InP, chromium hopping between interstitial positions, path: the lowest for long-range travel, charge +1; HSE06 (remark: the same calculation in r2SCAN missed its lab check); isotropic part of the saddle-point elastic dipole tensor relative to the orientation-averaged ground state (positive for expansion): -0.30 eV